1. ZrSe₃ (P2₁/m, #11): r2SCAN+rVV10 barrier to sliding 2.48 meV/Å², barrier to sliding, at the harder gap if there are two 2.48 meV/Å²
2. GaBeB₃O₇ (P2₁/m, #11): HSE06 volume 8 Å³/atom
3. VAl₂Li₂O₅ (P1̄, #2): r2SCAN magnetic moment 0.0 μB/atom
4. WTaHf₂C₄ (Pmmn, #59): PBEsol density 14.20 g/cm³, energy above competing phases 51 meV/atom, states at Fermi level 0.41 per eV per atom
5. CsRbLa2Th2Ti2O12 (Pmma): r2SCAN mean surface energy of the equilibrium shape 0.19 J/m², share of the equilibrium shape on its main form of face 82 %, flatness of the equilibrium shape 10.28, elongation of the equilibrium shape 1, sphericity of the equilibrium shape 0.44
6. (130)-oriented CeSiO surface (Cmcm, #63): r2SCAN (remark: on (130), N next to Ce, H to Ce and Si) barrier to splitting gaseous NH3 in r2SCAN 0.00 eV, barrier to splitting adsorbed NH3 in r2SCAN 0.87 eV, transition-state energy for splitting NH3 in r2SCAN 0 eV, energy of NH3's fragments side by side in r2SCAN -0.85 eV
7. Th₅LaK₂O₁₁N (P2₁/m, #11): HSE06 formation energy -3.3 eV/atom
8. Cu16Be16H (I4/mmm), no spin: r2SCAN formation energy -0.1 eV/atom
9. Li3BaCaPN4 (P21): r2SCAN electronic permittivity 4.86, lowest optical vibration at Γ 76 cm⁻¹, highest vibration at Γ, with the longitudinal shift 926 cm⁻¹
10. Ni3CuGa6 (P3m1), interstitial He: r2SCAN (remark: in a cell of 30 atoms) binding energy of one added He atom -1.33 eV, volume that one added He atom takes up 5.3 Å³
11. AgReO4 (I41/a): r2SCAN+rVV10 magnetic moment 0.0 μB/atom
12. Mg₂Ba₆Li₄NF₁₇ (Cmmm, #65), carriers: holes: HSE06 with spin-orbit coupling where it matters, averaged at 300 K, over all directions mean hole mass in HSE06 0.78 mₑ
13. CrAlO₃ (P6₃/mmc, #194): r2SCAN formation energy -2.8 eV/atom
14. TeO₂ (P2₁2₁2₁, #19): r2SCAN+rVV10 formation energy -1.1 eV/atom [observed: TeO2 (P41212): formation enthalpy = -77.69 kcal/mol (298 K)]
15. InCuBa₂O₃Te (P4/nmm, #129): the study of doping limits (r2SCAN, against HSE06's band edges) p-type doping limit above the valence-band top -0.65 eV, n-type doping limit below the conduction-band bottom 0.35 eV
16. Ga₂BeSiAs₄ (I4̄, #82): r2SCAN density 4.77 g/cm³, energy above competing phases 4 meV/atom, cohesive energy 3.57 eV/atom
17. (001)-oriented ZrPo₃ surface (P2₁/m, #11): r2SCAN+D4 work function 4.7 eV
18. BiSrO₃ (C2/m, #12): r2SCAN density 7.33 g/cm³, energy above competing phases 19 meV/atom, cohesive energy 4.50 eV/atom
19. Au₃Tb₃GeSb₃ (R3c, #161): r2SCAN density 10.47 g/cm³, energy above competing phases 49 meV/atom, states at Fermi level 0.15 per eV per atom
20. ZnTiSb₂ (I4̄2d, #122): HSE06+D3 calculated least direct gap 1.37 eV, density 5.24 g/cm³, energy above competing phases 622 meV/atom
21. Bi14PdBr16 (P-1): r2SCAN+rVV10 bulk modulus 19 GPa
22. (221)-oriented Sn₃NiCo₂ surface (Cmmm, #65): r2SCAN surface energy 1.2 J/m2
23. Co₇MnAs₂₄ (R3̄, #148): r2SCAN shear modulus 85 GPa, Young's modulus 205 GPa
24. (123̄2)-oriented Sn₇In₉PTe₁₅ surface (R3̄m, #166): r2SCAN+rVV10 surface energy 0.4 J/m2
25. Ba₂PI (R3̄m, #166): HSE06 magnetic moment 0.0 μB/atom
26. V₃HfO₉ (Cc, #9): r2SCAN+U (remark: the magnetic order is undecided) magnetic moment 0.1 μB/atom
27. TaO(AsO4) (C2/c): r2SCAN density 5.87 g/cm³, energy above competing phases 16 meV/atom
28. Lu₃Ba₄NaH₆O₆ (I4/mmm, #139): r2SCAN volume 16 Å³/atom
29. IrRu₇B₁₆ (Pmm2, #25): r2SCAN shear modulus 165 GPa, Young's modulus 417 GPa
30. Th₂Al₆La₃CaO₁₈ (C2, #5): r2SCAN density 7.05 g/cm³, cohesive energy 6.82 eV/atom, states at Fermi level 0.125 per eV per atom
31. (101)-oriented PtIrNi₂ surface (P4/mmm, #123): r2SCAN work function 4.9 eV
32. Be₄MgSe₂S₃ (C2, #5): r2SCAN+rVV10 bulk modulus 82 GPa